MACE-MPA-0+D3(BJ) (machine-learned potential) run on monoclinic NaAlP2Se6 (C2), free-standing 2D crystal, 3 layers thick finished: cleaving energy = 0.29 J/m²
r2SCAN+D3(BJ) run on rhombohedral Sc2CF2 (R-3m), free-standing 2D crystal, 3 layers thick finished: cleaving energy = 0.34 J/m²
PET-OMat-S+D3(BJ) (machine-learned potential) run on Ga4Se3S (Cm), sheet, 1 layer finished: cleaving energy = 0.30 J/m²
LDA run on rhombohedral HfZr3S8 (R-3m), free-standing 2D crystal, number of layers: 1 finished: cleaving energy = 0.25 J/m²
rVV10 run on GeBi2S4 (R-3m), sheet, 2 layers finished: cleaving energy = 0.38 J/m²
r2SCAN+D3(BJ) run on rhombohedral ZrSHBr (R3m), free-standing 2D crystal, 4 layers thick finished: cleaving energy = 0.61 J/m²
CHGNet 0.3.0+D3(BJ) (machine-learned potential) run on hexagonal SnSSe (P63mc), free-standing 2D crystal, 4 layers thick finished: cleaving energy = 0.42 J/m²
r2SCAN+D3(BJ)-ATM run on rhombohedral La2GeI2 (R-3m), free-standing 2D crystal, number of layers: 1 finished: cleaving energy = 0.17 J/m²
rev-vdW-DF2 run on H4NBr phase III, free-standing 2D crystal, number of layers: 1 finished: cleaving energy = 0.32 J/m²
r2SCAN+D3(BJ) run on monoclinic In6TeS3Se2 (Cm), free-standing 2D crystal, 2 layers thick finished: cleaving energy = 0.26 J/m²
rVV10 run on rhombohedral MgS2C2O6F6 (R-3), free-standing 2D crystal, number of layers: 1 finished: cleaving energy = 0.16 J/m²
rev-vdW-DF2 run on rhombohedral Ca2SCl2 (R-3m), free-standing 2D crystal, 3 layers thick finished: cleaving energy = 0.17 J/m²
r2SCAN+D3(BJ) run on monoclinic RuSe2 (ruthenium diselenide) (C2/m), free-standing 2D crystal, 3 layers thick finished: cleaving energy = 0.48 J/m²
rev-vdW-DF2 run on monoclinic ZrSeTe (C2/m), free-standing 2D crystal, 2 layers thick finished: cleaving energy = 0.35 J/m²
HSE06+D3 run on alpha-magnesium chloride (R-3m), free-standing 2D crystal, 2 layers thick finished: cleaving energy = 0.16 J/m²
HSE06+D3 run on orthorhombic BaSeS (Cmcm), free-standing 2D crystal, number of layers: 1 finished: cleaving energy = 0.25 J/m²
r2SCAN+D3(BJ) run on monoclinic Zr2TaSe5Te (Cm), free-standing 2D crystal, 2 layers thick finished: cleaving energy = 0.40 J/m²
r2SCAN+D3(BJ) run on monoclinic TaPt2S3Se3 (Cm), free-standing 2D crystal, 2 layers thick finished: cleaving energy = 0.45 J/m²
PET-OMAD-S+D3(BJ) (machine-learned potential) run on triclinic HgTeCl (P-1), free-standing 2D crystal, 2 layers thick finished: cleaving energy = 0.59 J/m²
HSE06+D3 run on trigonal InGaSTe (P-3m1), free-standing 2D crystal, number of layers: 1 finished: cleaving energy = 0.20 J/m²
r2SCAN+D3(BJ) run on monoclinic Zr3TaSe8 (C2/m), free-standing 2D crystal, 2 layers thick finished: cleaving energy = 0.40 J/m²
rVV10 run on monoclinic InGa3Se4 (P2/m), free-standing 2D crystal, 2 layers thick finished: cleaving energy = 0.32 J/m²
r2SCAN+D3(BJ) run on tetragonal V3Te2 (I4/mmm), free-standing 2D crystal, 2 layers thick finished: cleaving energy = 0.66 J/m²
r2SCAN+D3(BJ) run on monoclinic Hf3ZrSeTe7 (Cm), free-standing 2D crystal, number of layers: 1 finished: cleaving energy = 0.35 J/m²